| compound | space group | case | method | remark | result |
|---|---|---|---|---|---|
| nitrided SiO2 on 4H-SiC(11-20) | - | Si atom (bonded to 4 O at 1.62 to 1.63 Å; 5.8 Å into the amorphous SiO2 from the interface) in a stack | HSE06 ΔSCF | atoms' shifts narrowly missed their lab check; one small model of the interface; the frozen core made Si's shifts 12% too large in test molecules; includes this model's interface dipole | core-level Si 2p binding-energy shift (relative to the mean line inside the 4H-SiC) 3.02 eV |
| intermediate in the aqueous cleavage of the Sn-O bond of Sn(OH)3-OIn(OH)2(H2O) (a cluster model of an oxide of In, Ga, Zn or Sn, such as IGZO or ITO) by F⁻ | - | 3 further explicit waters, etchant at 1 mol/L, a path on which the metal first binds the new group; at this point: with the bond whole and a new group other than water on the metal | ωB97M-V/SMD//B3LYP-D4 | - | Sn-O Wiberg bond order (bond to the leaving group) 0.41; intrinsic atomic orbital charge on the central Sn 1.98 e; intrinsic atomic orbital charge on the leaving O -0.89 e; Sn-F Wiberg bond order (new bond) 0.45 |
| (0001) face of beta-Si3N4 carrying 6.0 NH2 sites and 6.0 NH sites per nm² | - | band of the skeletal bend at CH bonded to two C and Hf (the lower in wavenumber of 2 such; 2 modes per cell) at the reacting site after the step N-H* + HfCp(NMe2)3 → N-Hf(C5H5)(NMe2)2* + HNMe2, simulation cell of 1.5 nm² | r2SCAN+rVV10 | such values missed their lab check in r2SCAN+rVV10; the product may have lower forms | harmonic wavenumber (intensity-weighted mean) 634 cm-1; harmonic wavenumber with D in place of H 557 cm-1 |
| gas-phase dissociative electron attachment e⁻ + InMe3(NHMe2) → InMe3⁻ + HNMe2 | - | - | r2SCAN-D4//ωB97X-D3(BJ) | not checked against measurements | thermochemical threshold energy at 0 K 0.46 eV |
| clean Co(0001) | - | reaction HfCl4 → HfCl3* + Cl* at a full inhibitor layer of (dimethylamino)trimethylsilane (bound by SiMe3(NMe2) → SiC5H14N* + ½ H2; 2.0 per nm²), less one molecule per cell,, supercell area of 1.47 nm² | optB88-vdW//r2SCAN+rVV10 | not checked against measurements; from a constrained structure, not a true saddle | transition-state energy (relative to the separated reactants) -2.25 eV; activation barrier (from the adsorbed state) 0.11 eV; shift of the transition-state energy by the inhibitor (inhibited less uninhibited surface, each at its best site) -0.50 eV |
| CrB4 | Immm | r2SCAN structure, axes a < b < c | PBEsol + Boltzmann transport with a constant relaxation time | the same calculation in r2SCAN missed its lab check on Hall coefficients for a constant mean free path; the lattice has imaginary phonons at 295 K in one or more functionals; so anisotropic that a polycrystal's value can lie far from the mean | ordinary weak-field Hall coefficient at 295 K (negative if electron-like) (field along a) 8.07 ×10⁻¹⁰ m³/C; ordinary weak-field Hall coefficient at 295 K (negative if electron-like) (field along b) -2.29 ×10⁻¹⁰ m³/C; ordinary weak-field Hall coefficient at 295 K (negative if electron-like) (field along c) -14.2 ×10⁻¹⁰ m³/C; ordinary weak-field Hall coefficient at 295 K (negative if electron-like) (averaged over directions) -2.82 ×10⁻¹⁰ m³/C |
| Si + Cd system (two neutral atoms in free space) | - | lowest electronic state found, relative to the separated-atom limit | scalar-relativistic PBE0 | not checked against measurements | interaction energy (1.1 Å apart) 68.03 eV; interaction energy (1.2 Å apart) 44.19 eV; interaction energy (1.3 Å apart) 29.23 eV; interaction energy (1.4 Å apart) 19.51 eV; interaction energy (1.5 Å apart) 12.99 eV; interaction energy (1.6 Å apart) 8.520 eV |
| Ag in place of one Al atom in the top plane of the Al/Sc-terminated Al3Sc(111) surface | - | - | r2SCAN+rVV10 on rescaled rev-vdW-DF2 geometries | the same calculation in rev-vdW-DF2 missed its lab check on pure metals | substitution energy (Ag taken from solid Ag, Al returned to solid Al) 0.54 eV; segregation energy (from the like site 4.9 Å deep, negative if this site is favored) 0.15 eV |